When LiAg$_{2}$ZnCl$_{6}$ in P1 is calculated with r²SCAN, the average volume of lithium atoms by Bader partitioning is 3.9 Å3, the average volume of silver atoms by Bader partitioning is 18.4 Å3, the average volume of zinc atoms by Bader partitioning is 12.4 Å3 and the average volume of chlorine atoms by Bader partitioning is 29.1 Å3.
When VH2 in I4/mmm is calculated with r²SCAN, the average volume of vanadium atoms by Bader partitioning is 9.7 Å3 and the average volume of hydrogen atoms by Bader partitioning is 5.1 Å3.
When Sn$_{3}$Te$_{2}$S in Immm is calculated with r2SCAN+rVV10, the average volume of tin atoms by Bader partitioning is 24.6 Å3, the average volume of tellurium atoms by Bader partitioning is 36.5 Å3 and the average volume of sulfur atoms by Bader partitioning is 28.0 Å3.
When Ca$_{2}$BiFeO$_{6}$ in C2/m is calculated with r2SCAN+U, the average volume of calcium atoms by Bader partitioning is 12.1 Å3, the average volume of bismuth atoms by Bader partitioning is 12.2 Å3, the average volume of iron atoms by Bader partitioning is 7.4 Å3 and the average volume of oxygen atoms by Bader partitioning is 13.5 Å3.
We ran r²SCAN on Pd$_{5}$Pt$_{5}$Cu$_{2}$ in C2/m and found that its average volume of palladium atoms by Bader partitioning is 14.3 Å3, its average volume of platinum atoms by Bader partitioning is 16.4 Å3 and its average volume of copper atoms by Bader partitioning is 10.6 Å3.
We ran r²SCAN on Ni$_{3}$Cu$_{2}$Ge in Cmmm and found that its average volume of nickel atoms by Bader partitioning is 11.0 Å3, its average volume of copper atoms by Bader partitioning is 10.7 Å3 and its average volume of germanium atoms by Bader partitioning is 12.7 Å3.
When Li$_{3}$TlMg$_{4}$F$_{12}$ in Im$\bar{3}$ is calculated with r²SCAN, the average volume of lithium atoms by Bader partitioning is 3.4 Å3, the average volume of thallium atoms by Bader partitioning is 20.4 Å3, the average volume of magnesium atoms by Bader partitioning is 4.5 Å3 and the average volume of fluorine atoms by Bader partitioning is 14.0 Å3.
We ran r²SCAN on MgAg$_{5}$Al$_{2}$ in I4/mmm and found that its average volume of magnesium atoms by Bader partitioning is 5.8 Å3, its average volume of silver atoms by Bader partitioning is 20.7 Å3 and its average volume of aluminum atoms by Bader partitioning is 12.3 Å3.
When BaPd$_{2}$Zn in R$\bar{3}$m is calculated with r²SCAN, the average volume of barium atoms by Bader partitioning is 28.4 Å3, the average volume of palladium atoms by Bader partitioning is 23.8 Å3 and the average volume of zinc atoms by Bader partitioning is 17.6 Å3.
When VCo$_{2}$Cu in Fm$\bar{3}$m is calculated with r²SCAN, the average volume of vanadium atoms by Bader partitioning is 9.6 Å3, the average volume of cobalt atoms by Bader partitioning is 12.2 Å3 and the average volume of copper atoms by Bader partitioning is 11.5 Å3.
When Cs$_{3}$Cu$_{8}$Se$_{6}$ in C2/m is calculated with r²SCAN, the average volume of cesium atoms by Bader partitioning is 35.2 Å3, the average volume of copper atoms by Bader partitioning is 13.5 Å3 and the average volume of selenium atoms by Bader partitioning is 28.2 Å3.
We ran r2SCAN+rVV10 on C$_{34}$H$_{22}$N$_{2}$S$_{6}$ in P$\bar{1}$ and found that its average volume of carbon atoms by Bader partitioning is 9.9 Å3, its average volume of hydrogen atoms by Bader partitioning is 6.9 Å3, its average volume of nitrogen atoms by Bader partitioning is 10.4 Å3 and its average volume of sulfur atoms by Bader partitioning is 26.6 Å3.